trigonal BaSrSeSO8 (P3m1) was studied in r2SCAN+D3(BJ)-ATM, where its energy of formation equals -2.1 eV per atom. orthorhombic Pt2Co5NiGe4 (Fmm2) was studied in HSE (remark: doubtful: the cell isn't fully relaxed), where its energy of formation equals -0.2 eV per atom. Within HSE, orthorhombic NbMo3CN (Imm2) (remark: doubtful: it includes the strain energy of another functional's geometry) is found to have an energy of formation of -0.4 eV per atom. orthorhombic ScMoN3 (Ama2) was studied in GGA-PBEsol, where its energy of formation equals -0.9 eV per atom. MgCd3Rh4Ge2 (Cm) was studied in PET-OMat-S (machine-learned potential), where its energy of formation equals -0.3 eV per atom. Within MACE-MPA-0 (machine-learned potential), monoclinic BaSnHgO2Cl2 (Cm) is found to have an energy of formation of -1.7 eV per atom. tetragonal Y2Zr4Pt5Rh (I4/mmm) was studied in PET-MAD-S 1.6 (machine-learned potential), where its energy of formation equals -1.1 eV per atom. Within r²SCAN, tetragonal CaHfGa (P4/nmm) is found to have an energy of formation of -0.3 eV per atom.